Calculated properties

| crystal | space group | case | method | energy of formation [eV per atom] |
|---|---|---|---|---|
| ReOs | P-6m2 | - | DFT-PBE | -0.1 |
| LuHf2TaO8 | #1 | NM calculation | r²SCANh | -3.6 |
| NaNbN2 | #194 | - | DFT (r2SCAN) | -1.0 |
| RuIr2Zn | #187 | - | DFT-PBE | -0.1 |
| UGeP | #129 | - | DFT (r2SCAN) | -0.8 |
| Th2AsON | #65 | - | DFT (r2SCAN) | -2.5 |
| NdSnSb2 | #63 | NM calculation | r²SCAN+rVV10 | -0.7 |
| ZrMnCoPt | F-43m | - | DFT (r2SCAN) | -0.6 |
| CaAl2O(BO3)2 | R-3c | - | DFT (r2SCAN) | -3.1 |
| CsNaTiS3 | #63 | - | r²SCAN+rVV10 | -1.6 |
| GdRh4Pb | #216 | - | DFT (r2SCAN) | -0.4 |
| Ho2TeS2 | #71 | - | r²SCAN+rVV10 | -2.2 |